First-principles data

We ran SCAN+rVV10 on MgPbAsO<sub>4</sub>F (C2/c) and found that its calculated band gap is 3.74 eV. We ran r²SCAN+rVV10 on YLaO<sub>2</sub>Te (I4mm) and found that its volume is 20.5 Å³/atom.